First-principles data

orthorhombic Al3CuSc2YGe2 (Amm2), (110) surface, 7.6 Å thin film
functional: DFT-r2SCAN
density of electronic states g(E) within roughly 0.2 eV on either side of the Fermi level: 0.506 states/eV per atom

WRuNi2 (I4/mmm), (100) surface, 3.6 Å film
functional: WC
density of electronic states g(E) within roughly 0.2 eV on either side of the Fermi level: 0.922 states/eV per atom

hexagonal Zn6Pt3Ba2 (P-62m), (10-10) surface, 20.3 Å thin film
functional: r2SCAN+SOC
density of electronic states g(E) within roughly 0.2 eV on either side of the Fermi level: 0.412 states/eV per atom

monoclinic MoSnSe4 (Cm), 2D sheet, number of layers: 4
functional: DFT (LDA)
density of electronic states g(E) within roughly 0.2 eV on either side of the Fermi level: 0.453 states/eV per atom

BaMgCuAs2 (I-4m2), (100) surface, 6.3 Å film
functional: DFT-PBEsol
density of electronic states g(E) within roughly 0.2 eV on either side of the Fermi level: 0.424 states/eV per atom

marcasite-type NiSe2, (100) surface, 7.3 Å thin film
functional: DFT (LDA)
density of electronic states g(E) within roughly 0.2 eV on either side of the Fermi level: 0.774 states/eV per atom

tetragonal CuHfGe2 (P4/nmm)
functional: vdW-DF-cx
density of electronic states g(E) within roughly 0.2 eV on either side of the Fermi level: 0.383 states/eV per atom

WMoC (Pca21), (100) surface, 6.0 Å film
functional: BLYP
density of electronic states g(E) within roughly 0.2 eV on either side of the Fermi level: 0.708 states/eV per atom

tetragonal In3PtY4 (P4/mmm)
functional: vdW-DF3-opt2
density of electronic states g(E) within roughly 0.2 eV on either side of the Fermi level: 0.642 states/eV per atom

trigonal ZrHfCSb (P-3m1), (11-20) surface, 8.5 Å thin film
functional: DFT-r2SCAN
density of electronic states g(E) within roughly 0.2 eV on either side of the Fermi level: 0.380 states/eV per atom

Ca6PdAu5 (Cmmm), (010) surface, 15.1 Å film
functional: HISS
density of electronic states g(E) within roughly 0.2 eV on either side of the Fermi level: 0.477 states/eV per atom

Mg2Ga (P63/mmc), (0001) surface, 14.4 Å film
functional: PBEsol+D3(BJ)
density of electronic states g(E) within roughly 0.2 eV on either side of the Fermi level: 0.396 states/eV per atom

rhombohedral Pt3Te2 (R32)
functional: DFT (LDA)
density of electronic states g(E) within roughly 0.2 eV on either side of the Fermi level: 0.324 states/eV per atom

GdPdSb, (10-10) film, about 8 Å thick, with Au for the outermost Pd
functional: LDA+U
density of electronic states g(E) within roughly 0.2 eV on either side of the Fermi level: 0.410 states/eV per atom
spin polarisation in the vicinity of the Fermi level: 7.97 %
largest atomic spin magnetic moment: 6.965 μB

tetragonal NiCo3Mn4 (I4/mmm), (100) surface, 10.0 Å thin film
functional: r2SCAN+rVV10
density of electronic states g(E) within roughly 0.2 eV on either side of the Fermi level: 0.603 states/eV per atom
spin polarisation in the vicinity of the Fermi level: 39.32 %
largest atomic spin magnetic moment: 3.760 μB

tetragonal RhCaSi (P4/nmm)
functional: rev-vdW-DF2
density of electronic states g(E) within roughly 0.2 eV on either side of the Fermi level: 0.457 states/eV per atom

rhombohedral BiLa2S (R-3m), (11-20) surface, 10.9 Å thin film
functional: DFT-PBEsol
density of electronic states g(E) within roughly 0.2 eV on either side of the Fermi level: 0.426 states/eV per atom

tetragonal CuAg2Au5 (I4/mmm), (100) surface, 8.0 Å thin film
functional: DFT-HSE06
density of electronic states g(E) within roughly 0.2 eV on either side of the Fermi level: 0.248 states/eV per atom

rhombohedral SnVTiS6 (R3)
functional: r2SCAN+D3(BJ)
density of electronic states g(E) within roughly 0.2 eV on either side of the Fermi level: 0.310 states/eV per atom

tetragonal CuSr2O2ClBr (I4mm), (100) surface, 7.9 Å thin film
functional: DFT-r2SCAN
density of electronic states g(E) within roughly 0.2 eV on either side of the Fermi level: 0.308 states/eV per atom

FeCo7 (P-6m2), (11-20) surface, 3.7 Å film
functional: DFT-r2SCAN
remark: doubtful: the cells may differ in a second way, such as a distortion that only some of them made, so their differences needn't come from the stated change
density of electronic states g(E) within roughly 0.2 eV on either side of the Fermi level: 0.833 states/eV per atom

ScPtNiGa (P-6m2), (11-20) surface, 6.2 Å film
functional: BEEF-vdW
density of electronic states g(E) within roughly 0.2 eV on either side of the Fermi level: 0.735 states/eV per atom

FeCaC, (100) surface slab, ~12 Å thick, indexed on the ordered crystal's axes
functional: v2-sregTM
density of electronic states g(E) within roughly 0.2 eV on either side of the Fermi level: 0.564 states/eV per atom

Ca4Se3 (R-3m), (11-20) surface, 10.3 Å film
functional: SG4
remark: doubtful
density of electronic states g(E) within roughly 0.2 eV on either side of the Fermi level: 0.356 states/eV per atom

Y2Ge3 (Immm), (001) surface, 4.2 Å film
functional: DFT-r2SCAN
density of electronic states g(E) within roughly 0.2 eV on either side of the Fermi level: 1.027 states/eV per atom

HfZrV2Se8 (C2/m), sheet, 1 layer
functional: r2SCAN+D3(BJ)
density of electronic states g(E) within roughly 0.2 eV on either side of the Fermi level: 0.279 states/eV per atom
spin polarisation in the vicinity of the Fermi level: 62.55 %
largest atomic spin magnetic moment: 1.439 μB

orthorhombic GaIn2Mg3 (Cmmm), (010) surface, 6.8 Å thin film
functional: DFT-r2SCAN
density of electronic states g(E) within roughly 0.2 eV on either side of the Fermi level: 0.502 states/eV per atom

Bi2Pd5Sr, (001) surface slab, approximately 12 Å thick, indexed in the ordered unit cell, with Pb on the outermost Bi sites
functional: DFT-r2SCAN
density of electronic states g(E) within roughly 0.2 eV on either side of the Fermi level: 0.718 states/eV per atom

monoclinic CuCa2Ge2 (C2/m)
functional: DFT-r2SCAN
density of electronic states g(E) within roughly 0.2 eV on either side of the Fermi level: 0.311 states/eV per atom
G_VRH: 44.32 GPa
polycrystalline Young's modulus (Hill): 106.8 GPa
Poisson's ratio (Voigt–Reuss–Hill average): 0.205
polycrystalline longitudinal sound velocity: 5.141 km s⁻¹
polycrystalline transverse sound velocity: 3.131 km s⁻¹

Ag6LaSr2, (10-10) surface slab, ~14 Å thick ({11-20} of the parent hexagonal lattice), outermost Ag replaced by Cd
functional: DFT-HSE06
density of electronic states g(E) within roughly 0.2 eV on either side of the Fermi level: 0.554 states/eV per atom

monoclinic Pt2TaS2Se4 (Cm)
functional: DFT (LDA)
density of electronic states g(E) within roughly 0.2 eV on either side of the Fermi level: 0.438 states/eV per atom

tetragonal In5Y4Ba (P4/mmm)
functional: r2SCAN+SOC
remark: doubtful
density of electronic states g(E) within roughly 0.2 eV on either side of the Fermi level: 0.520 states/eV per atom